Calculated properties

Q: What does r2SCAN+D3(BJ) give for GeSe$_{2}$ (germanium(IV) selenide) [#166] (in the HfSe$_{2}$ lattice)?
A: The electronic DOS in a window of about ±0.2 eV centered on the Fermi energy is 0.249 states/eV per atom and the Fermi-surface average of v$_{F}$ is 2.360 10⁵ m/s.

Q: What does HLE17 give for Mn$_{3}$N [#187]?
A: The electronic DOS in a window of about ±0.2 eV centered on the Fermi energy is 0.827 states/eV per atom and the Fermi-surface average of v$_{F}$ is 2.782 10⁵ m/s.

Q: What does MACE-MPA-0 (machine-learned potential) give for Co4PdCu [Cm]?
A: The enthalpy of formation is 0.11 eV per atom.

Task: estimate the HSE06 result for RbTe [#189] (pressurized to 1 GPa).
Answer: volumetric change -7.068 %

Task: estimate the r²SCAN result for CaAg$_{2}$S$_{2}$ [#164].
Answer: mean atomic volume 20.7 Å³/atom

Task: estimate the MS2 result for CaFeRhP$_{2}$ [#22] (ordered I-4m2 structure).
Answer: electronic DOS in a window of about ±0.4 eV centered on the Fermi energy 0.348 states/eV per atom

Q: What does rev-vdW-DF2 give for N (elemental nitrogen) [#4] (pressurized to 2 GPa)?
A: The mean atomic volume is 16.1 Å³/atom.

Task: estimate the PBEsol result for Hf$_{2}$VPt [#123].
Answer: mean atomic volume 17.3 Å³/atom

Q: What does HSE06 give for Zr$_{3}$TiO$_{8}$ [#215] (pressurized to 2.5 GPa)?
A: The calculated smallest direct gap is 5.241 eV.

Q: What does PBEsol give for In$_{4}$GaPSb$_{4}$ [#44]?
A: The D$_{calc}$ is 5.553 g/cc, the avg. NN distance r$_{NN}$ is 2.700 Å, the length of lattice vector a is 4.456 Å, the lattice parameter b is 4.457 Å, the cell parameter along the c axis is 31.53 Å and the ⟨d$_{NN}$⟩ (P site, 4-fold coordination) is 2.611 Å.

Task: estimate the MS2 result for Sc5RhPt4 [P4/mmm] (remark: doubtful: it includes the strain energy of another functional's geometry).
Answer: enthalpy of formation -1.16 eV per atom

Q: What does r²SCAN give for RbKNaSb [#186]?
A: The enthalpy of formation is -0.57 eV per atom.